First-principles data

formula & system & method & remark & O 1s binding energy shift in the initial-state approximation, relative to the O mean in the pristine film [eV] & O 1s BE shift (initial state only, same atom, defective minus pristine) [eV] \\
\hline
amorphous InGaZnO4 & O atom (bonded to 3 In and 1 Zn; 3.52 Å from the defect) at interstitial H (charge -1; as H on metal; nearest metals In at 1.8 Å, In at 2.0 Å, Ga at 3.0 Å, Ga at 3.0 Å and In at 3.1 Å) & DFT-r2SCAN & not checked against measurements; a learned potential made the glass; usually not the lowest form at this charge; includes a lasting rearrangement of the glass; without the cell's charged background, about 0.2 eV higher per unit of positive charge; with the core hole its sign may differ & 0.61 & 0.35 \\